Computed values

DFT-r2SCAN predicts that the (11-20) surface of KCu4Se2 (R-3m) has a surface energy of 0.3 J/m². DFT-r2SCAN predicts that a (11-23)-oriented surface of KHgSb (No. 194) has a surface energy of 0.3 J/m². DFT-r2SCAN predicts that a (010)-oriented surface of BiGaO4 (No. 65) has a surface energy of 0.7 J/m². DFT-PBEsol gives the (331) surface of Li2IrAl (F-43m) a surface energy of 1.3 J/m².